Computed values

InGaZnO4 (amorphous, low density, 5.24 g/cm³), Zn atom (neighbours O at 1.93, 2.03 and 2.05 Å; H at 1.69 Å; nearest metal Zn at 3.06 Å; 1.69 Å from the defect) at interstitial H (charge -1; as H on metal; nearest metals Zn at 1.7 Å, Zn at 1.8 Å, In at 3.1 Å, In at 3.4 Å and Zn at 3.7 Å)
functional: HSE06 ΔSCF on r2SCAN geometries
remark: not checked against measurements; a learned potential made the glass; the structure isn't a minimum in HSE06; usually not the lowest form at this charge; includes a lasting rearrangement of the glass; without the cell's charged background, about 0.2 eV higher per unit of positive charge
ΔBE(Zn 2p) relative to the Zn mean in the defect-free film: 0.35 eV